Simulation summary

Task: estimate the PBE0-D3(BJ)//ωB97X-D3(BJ) result for the gas-phase oxygen transfer Pt(CH3)2(cod) + N2O → PtO(CH3)2(cod) + N2 (cod: 1,5-cyclooctadiene) (remark: the same calculation in ωB97M-V missed its lab check on activation energies).
Answer: activation enthalpy ΔH‡ at 298 K for the singlet pathway from isolated reactants 214.6 kJ/mol

Task: estimate the PBE0-D3(BJ) result for the gas-phase reaction BH2(NiPr2) → BH + HNiPr2 (remark: not checked against measurements; the saddle lies below the separated products).
Answer: enthalpy of activation at 298 K (one step) 431.1 kJ/mol and STS − S_reactants at 298 K and 1 bar, single step 3 J/(mol K)

Task: estimate the CCSD(T)//PBE0-D3(BJ) result for the gas-phase reaction SiMe3Cl + NH3 → SiMe2Cl(NH2) + CH4 (remark: not checked against measurements; the barrier from the reactants' complex may be much higher).
Answer: ΔH‡ (298 K), one step, relative to separated reactants 233.5 kJ/mol

Q: What does ωB97M-V//PBE0-D3(BJ) give for the gas-phase reaction Ta(NtBu)(NEtMe)3 → Ta(NtBu)(NHMe)(NEtMe)2 + C2H4 (remark: not checked against measurements)?
A: The enthalpy of activation at 298 K (one step) is 278.2 kJ/mol, the single-step barrier height in Gibbs free energy at 298 K and 1 bar is 278 kJ/mol, the single-step barrier height in Gibbs free energy at 500 K and 1 bar is 278 kJ/mol and the single-step barrier height in Gibbs free energy at 700 K and 1 bar is 278 kJ/mol.

Task: estimate the CCSD(T)//PBE0-D3(BJ) result for the gas-phase reaction SiH3(NiPr2) + NH3 → SiH2(NH2)(NiPr2) + H2 (remark: not checked against measurements; the barrier from the reactants' complex may be much higher).
Answer: ΔH‡ (298 K), one step, relative to separated reactants 159.0 kJ/mol

Task: estimate the PBE0-D3(BJ)//ωB97X-D3(BJ) result for the gas-phase reaction Hf(CH3O)(MeCp)2(CH3) + B(OH)(OSiH3)2 → Hf(OB(OSiH3)2)(CH3O)(MeCp)(CH3) + MeCpH (second reactant: a molecular model of boron's hydroxyl; surface modeled: silica; MeCpH: 1-methylcyclopentadiene) (remark: not checked against measurements; part of the path wasn't followed, so the barrier may be higher).
Answer: activation enthalpy ΔH‡ at 298 K for the singlet pathway from isolated reactants 57.2 kJ/mol

Q: What does CCSD(T)//ωB97X-D3(BJ) give for the gas-phase silylation ZnCl2 + SiH4 → Zn(SiH3)Cl + HCl (remark: not checked against measurements; its basis overbinds saddles with such heavy atoms, so the barrier is probably too low)?
A: The activation enthalpy ΔH‡ at 298 K for the singlet pathway from isolated reactants is 156.9 kJ/mol.

Task: estimate the ωB97M-V//PBE0-D3(BJ) result for the gas-phase reaction PH2I → PH + HI (remark: not checked against measurements; spin-contaminated; the products need a change of spin).
Answer: enthalpy of activation at 298 K (one step) 282.4 kJ/mol, single-step barrier height in Gibbs free energy at 298 K and 1 bar 269 kJ/mol, single-step barrier height in Gibbs free energy at 500 K and 1 bar 261 kJ/mol and single-step barrier height in Gibbs free energy at 700 K and 1 bar 254 kJ/mol